DFT results

When a (11-20)-oriented surface of titanium cobalt nickel silicide (Ti2CoNi2Si4) (#156) (7.7 Å thick film) is calculated with DFT-PBEsol, the density of states within about 0.2 eV of the Fermi level is 0.624 states/eV per atom. When intermetallic HfV8Mo3 (#156) is calculated with PET-OMat-S (machine-learned potential), the energy of formation is 0.0 eV per atom. When calcium iridium germanide (CaIr2Ge2) (#139) is calculated with DFT-r2SCAN, the lattice constant a is 4.160 Å and the lattice constant c is 10.36 Å. When a (001)-oriented surface of sodium titanium oxide (Na2TiO3) (#15) (5.0 Å thick film) is calculated with DFT-PBEsol, the ionization potential is 4.7 eV. When the point defect Ti_Zr in Zr6C2N (#162) (1-in-18 replacement) is calculated with DFT-r2SCAN (remark: doubtful: the cells may differ in a second way, such as a distortion that only some of them made, so their differences needn't come from the stated change), the density of states within about 0.4 eV of the Fermi level is 0.717 states/eV per atom. When the point defect Si_As in La4Ge2As (#122) (1-in-4 replacement) is calculated with HISS, the density of states within about 0.4 eV of the Fermi level is 0.591 states/eV per atom. We ran BEEF-vdW on uranium ruthenium carbide (U2RuC2) (#139) and found that its density of states within about 0.4 eV of the Fermi level is 1.364 states/eV per atom, its spin polarisation near the Fermi level is 46.01 % and its largest spin moment on one atom is 0.785 μB. When the point defect In_As^{×} (site 2 of 4) in In2AlPAs2 (#156) (48-atom supercell, elemental reference states) is calculated with r2SCAN+D3(BJ)-ATM (remark: doubtful), the defect formation energy is 3.0 eV. We ran DFT-r2SCAN on the point defect N_O in hafnium zirconium oxide (HfZr3O) (#166) (1-in-7 replacement) and found that its lattice constant a is 6.418 Å, its lattice constant c is 7.858 Å, its mean distance from the doped site to its 6 nearest neighbours is 2.249 Å and its change in volume per atom is 0.131 %. When the point defect Se_Al in aluminum nitride (AlN) (#225) (1-in-27 replacement) is calculated with DD-r2SCANH, the calculated widest gap near the Fermi level is 3.308 eV, the calculated gap between filled and empty levels is 0.000 eV, the net spin moment of the cell is 1 μB and the largest spin moment on one atom is 0.436 μB. Experiment gives undoped AlN (P63mc) a band gap of 6.28 eV. We ran DFT-r2SCAN on the point defect N_O (site 2 of 2) in LuGe2TaO8 (#82) (1-in-16 replacement) and found that its calculated gap between filled and empty levels is 1.652 eV. When the point defect Nb_Pt^{×} in niobium platinum germanide (Nb6PtGe) (#200) (32-atom supercell, elemental reference states) is calculated with PET-OMat-S (machine-learned potential), the defect formation energy is 2.0 eV. We ran DFT-r2SCAN on the point defect P_N (next to 3 Ti and 3 Zr) in zirconium titanium vanadium nitride (ZrTiV2N4) (#166) (4.17% P doping) and found that its mean distance from the doped site to its 6 nearest neighbours is 2.395 Å. When the point defect Sn_Ge in barium magnesium silver germanide (BaMg2AgGe) (#107) (1-in-5 replacement) is calculated with DFT-HSE06 (remark: doubtful: it includes the strain energy of another functional's geometry), the substitution energy is 0.0 eV. When the point defect S_i^{×} in magnesium yttrium sulfide (MgY2S4) (#36) (42-atom supercell, elemental reference states) is calculated with DFT (LDA) (remark: doubtful: it includes the strain energy of another functional's geometry), the defect formation energy is 0.6 eV. When the (110) surface of Y3PdAg2 (P4/mmm) (5.0 Å film) is calculated with DFT-HSE06, the calculated band gap is 0.0 eV. When a (11-20)-oriented surface of GaAlNP (#156) (3.5 Å thick film) is calculated with HSE06+D3(BJ), the calculated smallest direct gap is 3.551 eV. We ran SOGGA on a neutral Cu vacancy in La2Cu3Si (P63/mmc) (36-atom cell, from the pure elements) (remark: doubtful: it includes the strain energy of another functional's geometry) and found that its defect formation energy is 1.0 eV. We ran DFT-r2SCAN on intermetallic Hf5MnRh4 (#123) and found that its lowest optical phonon at the zone centre (negative if imaginary) is 38.30 cm⁻¹. We ran PET-OMAD-S (machine-learned potential) on the point defect V_Pt^{×} in intermetallic Zr2PtGa2 (#127) (30-atom supercell, elemental reference states) and found that its defect formation energy is 3.2 eV. We ran DFT-PBEsol on intermetallic MnFe2Co8Ni (#35) (remark: doubtful) and found that its net moment is 1.1 μB per atom. We ran DFT-PBEsol on the point defect Pd_Rh in L12 NbRh3 (8.33% Pd doping) and found that its density of states within about 0.4 eV of the Fermi level is 0.628 states/eV per atom. We ran DFT-r2SCAN on a neutral C vacancy (site 4 of 4) in Ge7SiC4 (P3m1) (36-atom cell) (remark: doubtful: the result may have an error that comes from the set-up or the analysis) and found that its mean outward shift of the defect site's first shell of neighbours is 0.249 Å. We ran DFT-PBEsol on the (110) surface of GdPdBi (F-43m) (4.7 Å film) and found that its largest spin moment on one atom is 6.912 μB. We ran DFT-PBEsol on a neutral Au-on-Ag antisite in Au3Ag2In (Pmmn) (24-atom cell) and found that its density of states within about 0.4 eV of the Fermi level is 0.270 states/eV per atom. When the (110) surface of Hf3Mn2Ag (P4/mmm) (6.6 Å film) is calculated with DFT-PBEsol, the work function is 4.2 eV. We ran r2SCAN+rVV10 on the point defect V_Sn^{×} in barium manganese tin oxide (Ba3MnSn2O9) (#164) (30-site supercell) and found that its net spin moment of the cell is 5.92 μB and its largest spin moment on one atom is 2.612 μB. When the point defect V_As^{×} in Ga3P2As (#186) (36-site supercell) is calculated with MS2 (remark: doubtful: the moment doesn't fit the electron count, so bands are partly filled on this k-mesh), the net spin moment of the cell is 0.507 μB and the largest spin moment on one atom is 0.050 μB. When the (10-10) surface of Ag3Sn (P63/mmc) (10.3 Å film) is calculated with DFT-PBEsol (remark: doubtful), the density of states within about 0.2 eV of the Fermi level is 0.382 states/eV per atom. When intermetallic Cr3Pt3Au2 (#65) is calculated with DFT-r2SCAN (remark: not the ground state), the net moment is 1.5 μB per atom. When the point defect C_B^{×} in RbBC4N4 (#88) (40-site supercell) is calculated with r2SCAN+D3(BJ)-ATM, the calculated widest gap near the Fermi level is 4.895 eV and the calculated gap between filled and empty levels is 0.799 eV. We ran rVV10 on Bi substituting for Ga (site 1 of 2) in gamma-GaSe (R3m) (1 in 14) and found that its substitution energy is 1.8 eV.